According to B2GP-PLYP-D3(BJ)//ωB97X-D3(BJ), gaseous IrF6 (name: iridium hexafluoride) (remark: not checked against measurements) has a vertical IE of 12.78 eV and an IP_ad of 12.84 eV. At the scalar-relativistic CCSD(T) level, the bromine–gold neutral-atom pair in isolation (lowest electronic state found, head-on collision, vs. center-of-mass energy) (remark: not checked against measurements) shows a distance of closest approach at 1 eV of 1.859 angstrom, a distance of closest approach at 3 eV of 1.783 angstrom, a distance of closest approach at 10 eV of 1.629 angstrom, a distance of closest approach at 30 eV of 1.427 angstrom, a distance of closest approach at 100 eV of 1.173 angstrom and a distance of closest approach at 300 eV of 0.943 angstrom.